Simulation summary

VP2O6 (space group C2/c) / r2SCAN+U / formation energy from the elements -2.44 eV atom⁻¹
VCrMn4Co6B6 (space group Pm) / DFT-r2SCAN / compression modulus 240 GPa
zinc tin telluride Zn2SnTe4 (space group Pmn2_1) / r2SCAN+rVV10 / formation energy from the elements -0.35 eV atom⁻¹
La2Co4Cu5Ag (space group Pmmm) / DFT-r2SCAN / maximum atomic magnetic moment μ_max 1.65 μB / μ_0M_s 0.00 T / abs(P(E_F)) 0.00 % / energy of the lowest non-ferromagnetic order relative to the ferromagnetic state -43.5 meV per magnetic atom
Mn4Fe6O15 (space group C2/c) / r2SCAN+U / computed minimum direct energy gap 1.05 eV
intermetallic LuMnCo (space group Imma) / DFT-r2SCAN / calculated density 9.88 g cm⁻³ / ΔE vs. competing phases 36 meV atom⁻¹ / cohesive energy E_c 4.23 eV atom⁻¹ / N(E_F) 0.70 per eV per atom
scandium molybdenum nitride Sc2MoN4 (space group R3m) / DFT-r2SCAN / formation energy from the elements -1.26 eV atom⁻¹
AlHfBO5 (space group P212121) / DFT-r2SCAN / V/N 8.9 Å³ per atom